DFT results

TASK run on Ga vacancy near the Al₂O₃/As-terminated In₀.₅Ga₀.₅As(001) interface, 5.4 Å toward the In₀.₅Ga₀.₅As interior from interface 2, at the lower, As-terminated (001) face of In₀.₅Ga₀.₅As against Al₂O₃, 4 As neighbour shell (remark: one site in one model; the defect moves or rebonds away from this site; includes a wider rearrangement of the stack; the same calculation in HSE06 missed its lab check) finished: (-1/-3) charge transition level above the VBM of In₀.₅Ga₀.₅As = 0.71 eV